Calculated properties

With DFT-r2SCAN, we obtain for the ilmenite MgTiO₃(10-11) surface (8.3 Å film) a surface energy of 1.5 J m-2.
Calculations on the (110) surface of Mn3Pt2Ni5 [Pmmm] (4.2 Å film) with DFT (LDA) (remark: doubtful: it includes the strain energy of another functional's geometry) yield a surface energy of 2.6 J m-2.
With DFT-PBEsol, we obtain for the LaZnAsN(11-20) surface [R3m] (5.9 Å film) a surface energy of 0.9 J m-2.
With DFT-PBEsol, we obtain for the Au₅Sn₂Sb₂(0 1 0) surface [C2/m] (4.4 Å film) (remark: doubtful: the cells may differ in a second way, such as a distortion that only some of them made, so their differences needn't come from the stated change) a surface energy of 0.4 J m-2.
With DFT-PBEsol, we obtain for the MgCN₂(10-10) surface [R-3m] (6.6 Å film) a surface energy of 1.5 J m-2.
Calculations on the Ti₃Ga(0 0 1) surface [Pmmn] (10.2 Å film) with DFT-HSE06 (remark: doubtful: it includes the strain energy of another functional's geometry) yield a surface energy of 2.0 J m-2.
Calculations on the (001) surface of Au4Cu2Zn3 [C2/m] (11.8 Å film) with BEEF-vdW (remark: doubtful: it includes the strain energy of another functional's geometry) yield a surface energy of 0.7 J m-2.
With optB88-vdW, we obtain for the BaIrPtGa₂(1 0 0) surface [P4/nmm] (4.4 Å film) (remark: doubtful: it includes the strain energy of another functional's geometry) a surface energy of 1.2 J m-2.